DFT results

[r2SCAN meta-GGA] YScMn2Si2 (P4mm): first-neighbor distance r(Mn–Si) = 2.52 Å, first-neighbor distance r(Sc–Si) = 2.88 Å, first-neighbor distance r(Y–Si) = 2.92 Å